Hg$_3$CdS$_4$ (Pmn2$_1$, #31) by r2SCAN+rVV10 (remark: without LO-TO splitting) → highest zone-center phonon frequency 294 cm-1
GaF$_2$ (C2/c, #15), valence-band holes by HSE06+SOC → Seebeck coefficient at 900 K (doping 1e+18 per cm³) 722 μV/K, Seebeck coefficient at 900 K (doping 1e+19 per cm³) 524 μV/K, Seebeck coefficient at 900 K (doping 1e+20 per cm³) 327 μV/K, Seebeck coefficient at 900 K (doping 1e+21 per cm³) 136 μV/K
MgS (F-43m) by DFT-HSE06 → electronic permittivity 3.74, refractive index 1.93, birefringence 0.000, reflectance below the gap 0.101, electronic polarisability 5.18 Å³ per formula unit; vs experimental value: MgS (Fm-3m): refractive index 2.271 (at 589 nm, 298 K); MgS (rock-salt, Fm-3m): electronic permittivity 5.11
AgGaTeS (Cc, #9) by r2SCAN+rVV10 and r2SCAN → elastic constant (C44) 27.3 GPa, elastic constant (C55) 24.6 GPa, elastic constant (C66) 13.6 GPa, elastic constant (C15) -5.8 GPa, elastic constant (C25) 4.0 GPa, elastic constant (C35) -2.2 GPa
ilmenite-type MgGeO3 (R-3) by DFT-r2SCAN → band gap's slope at 300 K -0.97 meV/K, band gap's zero point shift -703 meV, band gap's shift at 300 K -836 meV, band gap's change from 0 to 300 K -133 meV, mean electronic permittivity 3.40
CaNiPdO$_4$ (Imma, #74) by r2SCAN+U (remark: has imaginary modes; without LO-TO splitting) → highest zone-center phonon frequency 645 cm-1
AgCuZnGeTe$_4$ (I$\bar{4}$, #82), temp. 300 K by r2SCAN+rVV10 → frequency below which heat is carried (50%) 27 cm-1, frequency below which heat is carried (90%) 76 cm-1
AgCuHgGeS$_4$ (I$\bar{4}$, #82) by HSE06+SOC → undoped carriers of each sign (600 K) 1.2e+15 per cm³, undoped carriers of each sign (900 K) 7.3e+16 per cm³
Sn$_4$Te$_3$Se (Cmmm, #65), valence-band holes by r2SCAN+SOC (remark: The undoped crystal's own electrons and holes change the coefficient by 10 μV/K or more up to 10¹⁹ per cm³ at 300 K, up to 10¹⁹ at 600 K and up to 10²⁰ at 900 K, and the second set's often at heavier doping and lower temperature too. Those values, of which some even have their sign reversed, hang on the overlap, and on giving electrons and holes the same relaxation time. r2SCAN can close a real gap. HSE06 gives these bands no gap) → Seebeck coefficient at 900 K (doping 1e+18 per cm³) 57 μV/K, Seebeck coefficient at 900 K (doping 1e+19 per cm³) 80 μV/K, Seebeck coefficient at 900 K (doping 1e+20 per cm³) 175 μV/K, Seebeck coefficient at 900 K (doping 1e+21 per cm³) 89 μV/K
SrNbSbO$_6$ (P$\bar{3}$1c, #163) by DFT-HSE06 → electronic permittivity 3.56, refractive index 1.89, birefringence 0.274, reflectance below the gap 0.094, electronic polarisability 14.4 Å³ per formula unit
Lu$_2$O$_2$(O$_2$) (C2/m, #12), temp. 300 K by DFT-r2SCAN → lattice thermal conductivity (a) 22 W/(m K), lattice thermal conductivity (b) 22 W/(m K), lattice thermal conductivity (c) 18 W/(m K)
olivine-type Mg$_2$SiS$_4$ (Pnma, #62) by DFT-r2SCAN → highest polar longitudinal frequency 594 cm-1
CaV$_3$O$_5$ (P2$_1$/m, #11) by r2SCAN+U (remark: without LO-TO splitting) → highest zone-center phonon frequency 640 cm-1
Dy1 P1 S4 (I41/acd, No. 142), temperature: 600 K by DFT-r2SCAN → frequency below which heat is carried in 100 nm grains (50%) 35 cm-1, frequency below which heat is carried in 100 nm grains (90%) 81 cm-1
La3In5S12 (Ia-3d) by r2SCAN+rVV10 → rms displacement along one axis at 298 K (La) 0.099 Å, rms displacement along one axis at 298 K (In) 0.103 Å, rms displacement along one axis at 298 K (S) 0.101 Å
BaGa$_2$SiS$_6$ (P1, #1) by DFT-r2SCAN → electron Frohlich coupling 2.12, electron polaron binding 50 meV, electron polaron mass 0.74 m_e, mean longitudinal polar phonon 23 meV